Simulation summary

Q: What does transition-state theory on HSE06-D3(BJ)//r2SCAN+rVV10 give for the reaction [C4H12NSi]* + Ru(PhEt)(Et-chd) → [C4H12NSi]Ru(PhEt)* + Et-chd (Ru(PhEt)(Et-chd) = (1-ethyl-1,4-cyclohexadiene)(ethylbenzene)ruthenium) at a full inhibitor layer of bis(dimethylamino)dimethylsilane (bound by SiMe2(NMe2)2 + H* → SiC4H12N* + C2H7N; 2.1 per nm²), less one molecule per cell, on non-crystalline SiO2 with 4.1 surface OH groups per square nanometer (1.45 nm² surface unit cell, gas-phase pressure of 10 Pa) (remark: not checked against measurements; a spectator ligand has slipped on or left its metal; from a constrained structure, not a true saddle; one patch of a glass that a learned potential made; the reference layer relaxed to a lower form; the slab has a lower form; the true top may be higher; with estimated vibrations)?
A: The log10(net TOF / s⁻¹) at 150 °C, without competing reactions is -34.4, the log10(net TOF / s⁻¹) at 250 °C, without competing reactions is -28.3 and the log10(net TOF / s⁻¹) at 350 °C, without competing reactions is -24.1.

Task: estimate the r2SCAN ΔSCF result for Sn on Hf's site next to interstitial N in monoclinic HfO2 in P21/c (charge -3, on the O site with 3 Hf at 2.04 to 2.14 Å, atom: O with 2 Hf at 2.03 Å, 1 Sn at 2.04 Å, 1 O at 2.41 Å and 1 N at 2.45 Å, 2.0 Å from the defect) (remark: such values missed their lab check).
Answer: ΔE_B(O 1s) relative to the same site in the perfect lattice -0.79 eV, ΔE_B(O 1s) relative to the perfect-crystal O site average -1.03 eV, initial-state contribution to the O 1s core-level shift relative to the same site in the perfect crystal -0.73 eV and final-state contribution to the O 1s core-level shift relative to the same site in the perfect crystal -0.06 eV

Q: What does r2SCAN give for amorphous InGaZnO4 (cooled at 3 K/ps) (remark: a learned potential made the glass)?
A: The percentage of 3-coordinated Zn is 1 %, the percentage of 4-coordinated Zn is 76 %, the percentage of 5-coordinated Zn is 23 % and the percentage of 6-coordinated Zn is 1 %.